Calculations on the CrW2V5 (100) surface [I4/mmm] (thickness t = 6.3 Å) with DFT-HSE06 yield an electronic density of states near the Fermi level (within about 0.2 eV) of 0.909 states/eV per atom.
Calculations on the (10-10) surface of SrAu2Cu [R-3m] (6.4 Å film) with DFT-HSE06 (remark: doubtful) yield an electronic density of states near the Fermi level (within about 0.2 eV) of 0.304 states/eV per atom.
With DFT (LDA), we obtain for CuHfGeSi [P4/nmm] an electronic density of states near the Fermi level (within about 0.2 eV) of 0.379 states/eV per atom.
Calculations on the Ir3Y (100) surface [C2/m] (thickness t = 4.3 Å) with optPBE-vdW yield an electronic density of states near the Fermi level (within about 0.2 eV) of 1.162 states/eV per atom.
Calculations on the Sn2AuPd8 (001) surface [Immm] (thickness t = 17.9 Å) with DFT-r2SCAN yield an electronic density of states near the Fermi level (within about 0.2 eV) of 0.410 states/eV per atom.
Calculations on the Ni3C (11-20) surface [P6_322] (thickness t = 6.8 Å) with DFT-PBEsol yield an electronic density of states near the Fermi level (within about 0.2 eV) of 0.772 states/eV per atom.
With DFT-r2SCAN, we obtain for the AlInPd4La2 (10-10) surface [P-3m1] (thickness t = 3.9 Å) an electronic density of states near the Fermi level (within about 0.2 eV) of 0.706 states/eV per atom.
With DFT-PBEsol, we obtain for the Ir5V (100) surface [Cmmm] (thickness t = 5.7 Å) an electronic density of states near the Fermi level (within about 0.2 eV) of 1.254 states/eV per atom.